SiO₂ in I4̄m2, No. 119, neutral O vacancy (site 2 of 3), supercell size: 30 atoms, chemical potential limit: O-rich / SevenNet-0+D3(BJ) (machine-learned potential) / ΔEf: 5.77 eV
WMoCuAl₅ in P4/mmm, No. 123, neutral Cu vacancy, 32-atom supercell, referenced to the pure elements / LDA (remark: doubtful: it includes the strain energy of another functional's geometry) / ΔEf: 1.65 eV
YAl₂In₂N₅ in R3m, No. 160, neutral N vacancy (next to 6 In), 40-atom supercell, referenced to the pure elements / PET-OMat-S (machine-learned potential) / ΔEf: 1.27 eV
TaWC₂ in Pmm2, No. 25, neutral Ta vacancy, 32-atom supercell, referenced to the pure elements / PBEsol / ΔEf: 5.43 eV
BiSb3SeTe5 in Cm, neutral Sb vacancy (site 2 of 3), 30-atom cell, from the pure elements / r2SCAN+D3(BJ) (remark: doubtful: it includes the strain energy of another functional's geometry) / ΔEf: 1.94 eV
YPtBi in F-43m, neutral Bi vacancy, 24-atom cell, from the pure elements / MACE-MPA-0+D3(BJ) (machine-learned potential) / ΔEf: 3.44 eV
Sr₂MgReO₆ in Fm3̄m, No. 225, neutral Mg vacancy, 40-atom supercell, referenced to the pure elements / PBE (remark: doubtful) / ΔEf: 3.97 eV
hR3-CaSi₂, neutral Si vacancy, -1.2% biaxial (0001) strain, 48-atom supercell, Si-rich conditions / r2SCAN / ΔEf: 2.70 eV
phi-AgIn₂ in I4/mcm, No. 140, neutral In vacancy, supercell size: 24 atoms, chemical potential limit: Ag-rich / r2SCAN (remark: doubtful: it includes the strain energy of another functional's geometry) / ΔEf: 0.74 eV
TaNbSSe3 in P3m1, neutral Ta vacancy, 24-atom cell, from the pure elements / LDA (remark: doubtful: it includes the strain energy of another functional's geometry) / ΔEf: 4.11 eV
TaW₂N₃ in P6̄m2, No. 187, neutral N vacancy (next to 3 Ta and 3 W), 24-atom supercell, referenced to the pure elements / PBE / ΔEf: 1.36 eV
WMo₃Ge₄Si₄ in P4mm, No. 99, neutral Si vacancy (next to 4 Ge, 5 Mo and 1 Si), 24-atom supercell, referenced to the pure elements / r2SCAN / ΔEf: 2.46 eV
InGa₃Al₂N₆ in P3m1, No. 156, neutral N vacancy (site 1 of 6), 36-atom supercell, referenced to the pure elements / SevenNet-0 (machine-learned potential) / ΔEf: 0.94 eV
Mo₄SSeTe₆, neutral Te-on-Mo antisite (next to 2 Mo, 1 Se and 5 Te) in a sheet, 24-atom supercell, referenced to the pure elements / PBE (remark: doubtful: it includes the strain energy of another functional's geometry) / ΔEf: 3.06 eV
InSbNi₂O₆ in R3, No. 146, neutral Sb vacancy, 40-atom supercell, referenced to the pure elements / TPSS (remark: not the ground state; doubtful: it includes the strain energy of another functional's geometry) / ΔEf: 7.45 eV
Ga4Al3As7 in R3m, neutral Ga vacancy (site 3 of 4), 56-atom cell, from the pure elements / r2SCAN (remark: doubtful) / ΔEf: 3.72 eV